Computed values

Au₄Lu (I4/m) was studied in PBEsol, where its ΔH_f equals -0.60 eV/atom.

Bi₂SnIn₂Ca (Pmc2₁) was studied in optB88-vdW (remark: doubtful: it includes the strain energy of another functional's geometry), where its ΔH_f equals -0.20 eV/atom.

Bi₂Ni₂HfMg (I4̄2d) was studied in r2SCAN, where its ΔH_f equals -0.36 eV/atom.

δ-Al₃Pd₂ (P3̄m1) was studied in r2SCAN, where its ΔH_f equals -0.81 eV/atom.

MnFe3Pt2Al6 (I4mm) was studied in PET-OMat-S (machine-learned potential), where its ΔH_f equals -0.55 eV/atom.

Within LDA, SnCd₂Zn₄O₈ (I4/mmm) (remark: doubtful: it includes the strain energy of another functional's geometry) is found to have a ΔH_f of -1.45 eV/atom.

Bi₂AuRb₂Cs₃ (R3̄m) was studied in PET-OMAD-S (machine-learned potential), where its ΔH_f equals -0.42 eV/atom.

Within HSE06, MoTa₃ (C2/m) (remark: doubtful: it includes the strain energy of another functional's geometry) is found to have a ΔH_f of -0.11 eV/atom.

Within rMS-RPBEl, DyCuSb2 (P4/nmm) (remark: doubtful: it includes the strain energy of another functional's geometry) is found to have a ΔH_f of -0.68 eV/atom.

Within r²SCAN+SOC, Y2ScTe2 (P4/mbm) (remark: doubtful: it includes the strain energy of another functional's geometry) is found to have a ΔH_f of -1.13 eV/atom.

Within PBEsol, Cu2FeAlO4 (P-3m1) (remark: doubtful) is found to have a ΔH_f of -1.55 eV/atom.

Within PET-MAD-S 1.6 (machine-learned potential), SnC (R-3m) is found to have a ΔH_f of 0.76 eV/atom.

Pt2PdTe4Se2 (Cm) was studied in HSE06+D3(BJ), where its ΔH_f equals -0.46 eV/atom.

Within PBEsol, La₃CaTe₄ (P6₃/mmc) is found to have a ΔH_f of -1.57 eV/atom.

Al₄CrMn₃B₄ (Cm) was studied in PBEsol, where its ΔH_f equals -0.41 eV/atom.

In₆NP₃As₂ (Cm) was studied in r2SCAN (remark: doubtful: it includes the strain energy of another functional's geometry), where its ΔH_f equals -0.23 eV/atom.